{"formula": "gas-phase reaction SnH3(OtBu) → SnH3(OH) + Me2C=CH2", "xc": "ωB97M-V//PBE0-D3(BJ)", "remark": "not checked against measurements", "ΔH_298K for the reaction [kJ mol⁻¹]": 59.8, "ΔG (298 K, 1 bar) [kJ mol⁻¹]": 7, "ΔG (500 K, 1 bar) [kJ mol⁻¹]": -30, "ΔG (700 K, 1 bar) [kJ mol⁻¹]": -66}